Calculated properties

1. amorphous InGaZnO4 of low density (5.53 g/cm³), O atom (neighbours Ga at 1.86 Å (which has 4 O), Zn at 1.88 Å (4 O), Zn at 1.98 Å (4 O)), defect-free, quenched sample 5, 1 eV broadening, energy scale calibrated to ZnO's measured peak: r2SCAN with half a core hole (remark: not checked against measurements; a learned potential made the glass) peak cross-section of the O K-edge absorption (1st of 3 peaks) 1.18 Mb, peak cross-section of the O K-edge absorption (2nd of 3 peaks) 0.86 Mb, peak cross-section of the O K-edge absorption (3rd of 3 peaks) 0.55 Mb
2. amorphous In-Ga-O with In:Ga = 2:1, O atom (of a hydroxyl; neighbours Ga at 1.89 Å (which has 4 O), In at 2.33 Å (6 O), In at 2.35 Å (6 O); H at 1.003 Å; 1.0 Å from the defect) at interstitial H (charge +1; as a hydroxyl; nearest metals Ga at 2.3 Å, In at 2.4 Å, Ga at 2.6 Å, In at 3.0 Å and In at 3.4 Å), 1 eV smearing, energy calibration from the experimental ZnO peak position: r2SCAN with a full core hole (remark: not checked against measurements; a learned potential made the glass) peak cross-section of the O K-edge absorption (1st of 4 peaks) 0.99 Mb, peak cross-section of the O K-edge absorption (2nd of 4 peaks) 1.18 Mb, peak cross-section of the O K-edge absorption (3rd of 4 peaks) 0.94 Mb, peak cross-section of the O K-edge absorption (4th of 4 peaks) 0.47 Mb
3. amorphous Ga-Zn-O with Ga:Zn = 1:2, O atom (neighbours Zn at 1.88 Å (which has 4 O), Zn at 1.89 Å (4 O), Zn at 1.90 Å (5 O)), defect-free, melt-quenched sample 1, broadened by 1 eV, energy scale aligned to the experimental peak of ZnO: r2SCAN with half a core hole (remark: not checked against measurements; a learned potential made the glass) peak cross-section of the O K-edge absorption (1st of 2 peaks) 1.15 Mb, peak cross-section of the O K-edge absorption (2nd of 2 peaks) 0.50 Mb
4. amorphous In-Zn-O with In:Zn = 1:5, O atom (neighbours Zn at 1.97 Å (which has 4 O), Zn at 1.98 Å (4 O), Zn at 2.09 Å (4 O), In at 2.10 Å (6 O)), defect-free, melt-quenched sample 6, broadened by 1 eV, energy scale aligned to the experimental peak of ZnO: r2SCAN with a full core hole (remark: not checked against measurements; a learned potential made the glass) peak cross-section of the O K-edge absorption (1st of 4 peaks) 0.90 Mb, peak cross-section of the O K-edge absorption (2nd of 4 peaks) 1.10 Mb, peak cross-section of the O K-edge absorption (3rd of 4 peaks) 0.35 Mb, peak cross-section of the O K-edge absorption (4th of 4 peaks) 0.45 Mb
5. amorphous Ga-Zn-O with Ga:Zn = 2:1, O atom (neighbours Ga at 1.80 Å (which has 4 O), Zn at 1.91 Å (4 O), Ga at 1.99 Å (5 O)), defect-free, melt-quenched sample 3, broadened by 1 eV, energy scale aligned to the experimental peak of ZnO: LAK with a full core hole on r2SCAN geometries (remark: not checked against measurements; a learned potential made the glass) peak cross-section of the O K-edge absorption (1st of 4 peaks) 0.82 Mb, peak cross-section of the O K-edge absorption (2nd of 4 peaks) 0.83 Mb, peak cross-section of the O K-edge absorption (3rd of 4 peaks) 0.66 Mb, peak cross-section of the O K-edge absorption (4th of 4 peaks) 0.51 Mb
6. amorphous Ga-Zn-O with Ga:Zn = 5:1, O atom (of a hydroxyl; neighbours Ga at 1.89 Å (which has 4 O), Ga at 1.90 Å (4 O); H at 0.991 Å; 0.99 Å from the defect) at interstitial H (charge +1; as a hydroxyl; nearest metals Ga at 2.4 Å, Ga at 2.5 Å, Ga at 2.7 Å, Ga at 3.1 Å and Ga at 3.4 Å), 1 eV smearing, energy calibration from the experimental ZnO peak position: r2SCAN with half a core hole (remark: not checked against measurements; a learned potential made the glass; includes a lasting rearrangement of the glass) peak cross-section of the O K-edge absorption (1st of 3 peaks) 0.81 Mb, peak cross-section of the O K-edge absorption (2nd of 3 peaks) 1.59 Mb, peak cross-section of the O K-edge absorption (3rd of 3 peaks) 0.82 Mb
7. amorphous In-Zn-O with In:Zn = 5:1, O atom (neighbours Zn at 2.07 Å (which has 4 O), In at 2.20 Å (5 O), In at 2.21 Å (6 O), In at 2.27 Å (5 O)), defect-free, melt-quenched sample 3, broadened by 1 eV, energy scale aligned to the experimental peak of ZnO: r2SCAN with a full core hole (remark: not checked against measurements; a learned potential made the glass) peak cross-section of the O K-edge absorption (1st of 3 peaks) 1.19 Mb, peak cross-section of the O K-edge absorption (2nd of 3 peaks) 0.85 Mb, peak cross-section of the O K-edge absorption (3rd of 3 peaks) 0.71 Mb
8. a-In2O3, O atom (neighbours In at 2.08 Å (which has 5 O), In at 2.20 Å (6 O), In at 2.29 Å (5 O), In at 2.45 Å (6 O); 2.32 Å from the defect) at an O vacancy (charge +2; the missing O was bonded to 4 In; nearest metals In at 2.5 Å, In at 2.5 Å, In at 2.5 Å, In at 2.7 Å and In at 3.5 Å), 1 eV smearing, energy calibration from the experimental ZnO peak position: LAK with a full core hole on r2SCAN geometries (remark: not checked against measurements; a learned potential made the glass) peak cross-section of the O K-edge absorption (1st of 4 peaks) 0.73 Mb, peak cross-section of the O K-edge absorption (2nd of 4 peaks) 0.71 Mb, peak cross-section of the O K-edge absorption (3rd of 4 peaks) 0.72 Mb, peak cross-section of the O K-edge absorption (4th of 4 peaks) 0.35 Mb
9. amorphous In-Ga-Zn-O (In:Ga:Zn = 1:4:1), O atom (neighbours Ga at 1.91 Å (which has 5 O), In at 2.06 Å (5 O), In at 2.16 Å (6 O)), defect-free, melt-quenched sample 3, broadened by 1 eV, energy scale aligned to the experimental peak of ZnO: r2SCAN with a full core hole (remark: not checked against measurements; a learned potential made the glass) peak cross-section of the O K-edge absorption (1st of 2 peaks) 0.88 Mb, peak cross-section of the O K-edge absorption (2nd of 2 peaks) 0.91 Mb
10. amorphous In-Ga-Zn-O (In:Ga:Zn = 1:3:6), O atom (neighbours Ga at 1.94 Å (which has 4 O), Zn at 2.00 Å (5 O), Zn at 2.03 Å (4 O), In at 2.17 Å (5 O); 2.52 Å from the defect) at an O vacancy (charge +2; the missing O was bonded to 1 In, 1 Ga and 2 Zn; nearest metals Ga at 2.2 Å, Zn at 2.2 Å, Zn at 2.3 Å, In at 2.5 Å and Zn at 2.9 Å), 1 eV smearing, energy calibration from the experimental ZnO peak position: r2SCAN with half a core hole (remark: not checked against measurements; a learned potential made the glass) peak cross-section of the O K-edge absorption (1st of 2 peaks) 1.05 Mb, peak cross-section of the O K-edge absorption (2nd of 2 peaks) 0.51 Mb
11. amorphous In-Ga-Zn oxide (In:Ga:Zn = 1:1:2), O atom (neighbours Ga at 1.90 Å (which has 4 O), Zn at 2.20 Å (4 O), In at 2.24 Å (6 O), In at 2.25 Å (5 O)), defect-free, quenched sample 7, 1 eV broadening, energy scale calibrated to ZnO's measured peak: r2SCAN with a full core hole (remark: not checked against measurements; a learned potential made the glass) peak cross-section of the O K-edge absorption (1st of 2 peaks) 1.49 Mb, peak cross-section of the O K-edge absorption (2nd of 2 peaks) 0.51 Mb
12. amorphous In-Ga-Zn oxide (In:Ga:Zn = 3:2:1), O atom (neighbours Ga at 1.81 Å (which has 4 O), In at 2.10 Å (5 O), In at 2.18 Å (5 O), In at 2.61 Å (6 O)), defect-free, quenched sample 1, 1 eV broadening, energy scale calibrated to ZnO's measured peak: r2SCAN with a full core hole (remark: not checked against measurements; a learned potential made the glass) peak cross-section of the O K-edge absorption (1st of 4 peaks) 1.22 Mb, peak cross-section of the O K-edge absorption (2nd of 4 peaks) 0.75 Mb, peak cross-section of the O K-edge absorption (3rd of 4 peaks) 0.60 Mb, peak cross-section of the O K-edge absorption (4th of 4 peaks) 0.49 Mb
13. amorphous In-Zn-O with In:Zn = 2:1, mean spectrum of 8 random O atoms, defect-free, melt-quenched sample 2, broadened by 1 eV, energy scale aligned to the experimental peak of ZnO: LAK with a full core hole on r2SCAN geometries (remark: not checked against measurements; a learned potential made the glass) peak cross-section of the O K-edge absorption (1st of 2 peaks) 0.93 Mb, peak cross-section of the O K-edge absorption (2nd of 2 peaks) 0.63 Mb
14. amorphous Ga-Zn-O with Ga:Zn = 1:1, O atom (neighbours Ga at 1.84 Å (which has 5 O), Ga at 1.88 Å (4 O), Zn at 1.96 Å (4 O)), defect-free, melt-quenched sample 3, broadened by 1 eV, energy scale aligned to the experimental peak of ZnO: LAK with a full core hole on r2SCAN geometries (remark: not checked against measurements; a learned potential made the glass) peak cross-section of the O K-edge absorption (1st of 4 peaks) 0.68 Mb, peak cross-section of the O K-edge absorption (2nd of 4 peaks) 0.91 Mb, peak cross-section of the O K-edge absorption (3rd of 4 peaks) 0.73 Mb, peak cross-section of the O K-edge absorption (4th of 4 peaks) 0.36 Mb